According to r2SCANh, MgO₆Ti₂Zn (#146) has a low-frequency dielectric constant of 20.6.
At the r2SCAN level, AlCuO₄Si (#161) shows a low-frequency dielectric constant of 4.0.
At the HSEsol level, AgKNb₄P₂S₂₀ (#1) shows a low-frequency dielectric constant of 7.5.
According to r2SCAN+rVV10, monocalcium aluminate (#4) has a low-frequency dielectric constant of 8.6.
According to r2SCAN, with HSE06's ε∞, GeMnNa₂O₄ (#7) has a low-frequency dielectric constant of 5.9.
At the r2SCAN+U, with HSE06's ε∞ level, Al₂O₅V (#63) shows a low-frequency dielectric constant of 17.2.
At the r2SCANh level, orthorhombic calcium hafnate shows a low-frequency dielectric constant of 28.1.
At the r2SCANh level, ordered Zr₀.₇₅Ti₀.₂₅O₂ (#121) shows a low-frequency dielectric constant of 36.7.
At the r2SCAN, with PBEsol+U's ε∞ level, Gd₄Mo₄O₁₁ (#55) shows a low-frequency dielectric constant of 19.0.
According to r2SCAN, scandium aluminate (#148) has a low-frequency dielectric constant of 14.8.
At the r2SCAN+rVV10 level, Cu₂HgSSiTe₃ (#8) shows a low-frequency dielectric constant of 16.4.
At the r2SCAN+U, with PBEsol+U's ε∞ level, KCaV2F9 (C2221) shows a low-frequency dielectric constant of 9.0.
At the r2SCAN level, InNa₃O₃ (#2) shows a low-frequency dielectric constant of 7.7.
At the r2SCANh level, HgP (#166) shows a low-frequency dielectric constant of 19.3.
According to r2SCAN, sodium hexahydroxogermanate (#147) has a low-frequency dielectric constant of 5.8.
At the HSE06 level, dolomite-type B₂CaO₆Sn shows a low-frequency dielectric constant of 8.4.